According to r²SCAN+rVV10, rhombohedral KAgB2Br8 in R-3, rhombohedral has an EFG Vzz (K) of -0.101 ×10²¹ V/m², an asymmetry parameter of the electric field gradient at K of 0.00, a magnitude of e²qQ/h at the K site of 0.147 MHz, a K NQR frequency ν_NQR (highest line) of 0.074 MHz, an EFG Vzz (Ag) of -1.32 ×10²¹ V/m² and an asymmetry parameter of the electric field gradient at Ag of 0.00.

At the r2SCAN meta-GGA level, Y8RhCu2 in C2/m shows an EFG Vzz (Rh) of 5.14 ×10²¹ V/m², an asymmetry parameter of the electric field gradient at Rh of 0.70, an EFG Vzz (Cu) of -4.12 ×10²¹ V/m², an asymmetry parameter of the electric field gradient at Cu of 0.68, a magnitude of e²qQ/h at the Cu site of 21.9 MHz and a Cu NQR frequency ν_NQR (highest line) of 11.8 MHz.

At the r²SCAN+rVV10 level, rhombohedral Tl2RaO2 in R-3m, rhombohedral shows an EFG Vzz (Tl) of -7.70 ×10²¹ V/m², an asymmetry parameter of the electric field gradient at Tl of 0.00, an EFG Vzz (Ra) of -23.9 ×10²¹ V/m², an asymmetry parameter of the electric field gradient at Ra of 0.00, an EFG Vzz (O) of -1.10 ×10²¹ V/m² and an asymmetry parameter of the electric field gradient at O of 0.00.

At the r2SCAN meta-GGA level, orthorhombic LiEr2(SO4)2F3 in Pbcn, orthorhombic shows an EFG Vzz (Li) of 0.093 ×10²¹ V/m², an asymmetry parameter of the electric field gradient at Li of 0.65, a magnitude of e²qQ/h at the Li site of 0.090 MHz, a Li NQR frequency ν_NQR (highest line) of 0.048 MHz, an EFG Vzz (S) of -0.71 ×10²¹ V/m² and an asymmetry parameter of the electric field gradient at S of 0.91.

According to r2SCAN meta-GGA, TlBi2NbO6 in R3 has an EFG Vzz (Tl) of 10.7 ×10²¹ V/m², an asymmetry parameter of the electric field gradient at Tl of 0.00, an EFG Vzz (Nb) of 3.53 ×10²¹ V/m², an asymmetry parameter of the electric field gradient at Nb of 0.00, a magnitude of e²qQ/h at the Nb site of 27.3 MHz and a Nb NQR frequency ν_NQR (highest line) of 4.55 MHz.

According to r2SCAN meta-GGA, triclinic BaH2SiP4O14 in P-1, triclinic has an EFG Vzz (Ba) of 15.5 ×10²¹ V/m², an asymmetry parameter of the electric field gradient at Ba of 0.56, a magnitude of e²qQ/h at the Ba site of 88.4 MHz, a Ba NQR frequency ν_NQR (highest line) of 46.5 MHz, an EFG Vzz (H) of 2.35 ×10²¹ V/m² and an asymmetry parameter of the electric field gradient at H of 0.11.

According to r2SCAN meta-GGA, hexagonal VS in P6_3/mmc, hexagonal has an EFG Vzz (V) of -1.24 ×10²¹ V/m², an asymmetry parameter of the electric field gradient at V of 0.22, a magnitude of e²qQ/h at the V site of 1.55 MHz, a V NQR frequency ν_NQR (highest line) of 0.331 MHz, an EFG Vzz (S) of 0.71 ×10²¹ V/m² and an asymmetry parameter of the electric field gradient at S of 0.69.

According to r2SCAN meta-GGA, orthorhombic Sr2CaGa4 in Immm, orthorhombic has an EFG Vzz (Sr) of 0.23 ×10²¹ V/m², an asymmetry parameter of the electric field gradient at Sr of 0.77, a magnitude of e²qQ/h at the Sr site of 1.67 MHz, a Sr NQR frequency ν_NQR (highest line) of 0.264 MHz, an EFG Vzz (Ca) of -0.35 ×10²¹ V/m² and an asymmetry parameter of the electric field gradient at Ca of 0.79.